Calculated properties

PbVO$_{2}$(SeO$_{3}$)F in Pbca | AM05 | calculated band gap: 2.83 eV; vs measured: PbVO2(SeO3)F (orthorhombic): band gap = 2.69 eV
TiCl4 in P21/c | RPBE (remark: it relaxed far from the starting structure) | calculated band gap: 3.49 eV